According to DFT (r2SCAN), Th2ZrB6C3 (space group P6/mmm, No. 191) has a mean Bader charge (Th) of 2.11 e, a mean Bader charge (Zr) of 1.66 e, a mean Bader charge (B) of 0.23 e and a mean Bader charge (C) of -2.41 e.
According to DFT (r2SCAN), intermetallic NiIrGa2 (space group P4/mmm, No. 123) has a nearest neighbours (Ni–Ga) of 2.50 Å and a nearest neighbours (Ir–Ga) of 2.62 Å.
According to DFT (r2SCAN), Y2RuRh3Si4 (space group P-4m2) has a nearest neighbours (Rh–Si) of 2.36 Å, a nearest neighbours (Ru–Si) of 2.36 Å and a nearest neighbours (Y–Si) of 3.13 Å.
At the r²SCAN+rVV10 level, potassium gold bromide (K5AuBr4) (space group C2/m, No. 12) shows a formation energy of -1.61 eV per atom.
At the DFT (r2SCAN) level, lanthanum platinum nitride (La3PtN) (space group Pnma, No. 62) shows a states at Fermi level with spin-orbit coupling of 0.82 per eV per atom and a cohesive energy with spin-orbit coupling of 5.47 eV/atom.
According to DFT (r2SCAN), Mg8ZnGa2 (space group Immm) has a states at the Fermi level of 0.31 per eV per atom.
According to DFT (r2SCAN), SrRh2Zn5 (space group Immm) has a mean Bader basin volume (Sr) of 19.8 Å³, a mean Bader basin volume (Rh) of 22.2 Å³ and a mean Bader basin volume (Zn) of 16.9 Å³.
At the DFT (r2SCAN) level, intermetallic ZrIn (space group I4_1/amd, No. 141) shows a states at the Fermi level per eV per atom of its element (Zr 4d) of 0.61, a states at the Fermi level per eV per atom of its element (In 5s) of 0.012 and a states at the Fermi level per eV per atom of its element (In 5p) of 0.14.